DFT results

Q: What does WC give for a (110)-oriented film of ZnIrScY (about 10 Å thick, with Hf for the outermost Sc)?
A: The work function is 3.5 eV.

Q: What does DFT (LDA) give for a tetragonal CoRh(1 1 0) slab (space group P4/mmm, tetragonal) (9.2 Å film)?
A: The work function is 5.2 eV.

Q: What does optB88-vdW give for an orthorhombic Pt₂Ca₂Ge(1 0 0) slab (space group Fdd2, orthorhombic) (7.3 Å film)?
A: The work function is 3.6 eV.

Task: estimate the DFT (r2SCAN) result for a rhombohedral RhNaSe₂(112̄0) slab (space group R3̄m, rhombohedral) (3.8 Å film).
Answer: work function 4.3 eV

Task: estimate the hybrid DFT (HSE06) result for the (110) surface of FeCo5Ga4 (space group P4/mmm) (8.0 Å film) (remark: doubtful).
Answer: work function 4.5 eV

Task: estimate the OFR2 result for a monoclinic CoPTe(0 1 0) slab (space group P2₁/c, monoclinic) (11.5 Å film).
Answer: work function 4.7 eV

Q: What does hybrid DFT (HSE06) give for a (010)-oriented film of GaIrYLa (about 10 Å thick (on the ordered crystal's own axes), with In for the outermost Ga)?
A: The work function is 2.9 eV.

Task: estimate the hybrid DFT (HSE06) result for a tetragonal Mn₅V₄Nb(1 0 1) slab (space group P4/mmm, tetragonal) (11.3 Å film).
Answer: work function 3.9 eV

Q: What does HSE03 give for a tetragonal Fe₄YbGe₂(1 0 0) slab (space group P4₂/mnm, tetragonal) (7.1 Å film) (remark: doubtful)?
A: The work function is 4.5 eV.

Q: What does DFT (LDA) give for the (100) surface of Pd3AuIn (space group Cmcm) (9.2 Å film)?
A: The work function is 5.1 eV.

Q: What does DFT (PBEsol) give for a tetragonal In₄Rh₅Mn(1 0 1) slab (space group P4/mmm, tetragonal) (12.4 Å film)?
A: The work function is 4.0 eV.

Q: What does DFT (PBEsol) give for a monoclinic AlCoLa(0 1 0) slab (space group P2₁/c, monoclinic) (8.8 Å film)?
A: The work function is 3.3 eV.

Q: What does hybrid DFT (HSE06) give for the (110) surface of Au3Sn2Sb2 (space group C2/m) (4.0 Å film)?
A: The work function is 4.3 eV.

Q: What does DFT (PBEsol) give for a cubic Au₂CaBa(1 1 0) slab (space group Fm3̄m, cubic) (5.3 Å film) (remark: doubtful)?
A: The work function is 2.2 eV.

Q: What does DFT (r2SCAN) give for an orthorhombic Sn₂RuY(0 0 1) slab (space group Cmcm, orthorhombic) (11.0 Å film)?
A: The work function is 4.1 eV.

Q: What does DFT (PBEsol) give for the (11-20) surface of Ba2PdCuP2 (space group P-6m2) (6.2 Å film)?
A: The work function is 3.1 eV.